Calculated properties

formula; space group; theory; remark; m_e* [m_e]
tetragonal lithium thioindate; P-4m2; LDA; -; 0.22
Al3VO4Cl4; Fmm2; rev-vdW-DF2+U; doubtful; 4.97
trigonal sodium indium tin fluoride NaInSnF6; P312; r²SCAN+SOC; -; 0.64
ZnMg4Se2Te3; I-4m2; GGA-PBEsol; -; 0.16
Sc3InBN5; Imm2; LDA; -; 1.45
rhombohedral beryllium cadmium mercury selenide Be2Cd2HgSe5; R3m; GGA-PBEsol; doubtful: the gap is so narrow that the bands may be inverted; 0.06
orthorhombic C5 Si3 Ti2; Imm2; r²SCAN; -; 0.49
orthorhombic Ga1 Na1 Se1 Te1; I212121; r²SCAN; -; 0.23